Computed values

Formula & Space group & Case & Method & Result & measured \\
\hline
chalcopyrite CuInS2 & I-42d & Se substituting for In, 1 in 8 & DFT-r2SCAN & computed widest gap near the Fermi level 0.335 eV; computed gap between filled and empty levels 0.000 eV & undoped CuInS2 (tetragonal, I-42d): band gap = 1.5 eV (direct) \\
Pt$_2$CoW & I4/mmm & (100) facet, 3.8 Å film & DFT-HSE06 & net moment 0.48 μB per atom & - \\